crystal & symmetry & theory & calculated energy band gap [eV] & expt. \\
\hline
wurtzite AlN & P63mc & GGA-PBE & 4.3 & band gap 6.2 eV (2H, 300 K) \\
rhombohedral PbSnS2 & R-3m, no. 166 & HSEsol & 0.3 & PbSnS2 (Pnma): optical gap 1.05 eV \\